DFT results

Compound	Space group	Case	Theory	Calculated electronic band gap [eV]	experimental value
K4ZnNiSe4	C2/m	-	DFT (PBEsol)	0.15	-
Sc2VZn	P4/mmm	on the lattice of Sc2NbZn	HISS	0.00	-
tetragonal Co₂VSi₂	I4/mmm	-	HSE06 hybrid DFT	0.00	-
L10 VIr	P4/mmm	-	TASK	0.00	-
CsLuO2	P63/mmc	-	TASK	3.98	-
rhombohedral KCu₄P₃	R3̄m	-	HSE12s	0.00	-
trigonal VZrS₃Te	P3m1	on the lattice of HfZrS3Te	PBEsol+DMFT	0.00	-
rhombohedral SnCd₃SSe₃	R3m	at 1.5 GPa	HSE06 hybrid DFT	0.00	-
rhombohedral ScAlN₂	R3m	-3% biaxial strain in the (11-20) plane	MVS	3.50	-
monoclinic Ga₂AsSb	Cm	+3% uniaxial strain along [100], other dimensions held	r2SCAN+D4	0.19	unstrained GaAs0.5Sb0.5 (alloy, F-43m): band gap = 0.81 eV
rhombohedral SrZrN₂	R3̄m	-	evGW0@r2SCAN	0.84	-
monoclinic In₂GaAlAs₄	Cm	-	HSE06 hybrid DFT	0.92	-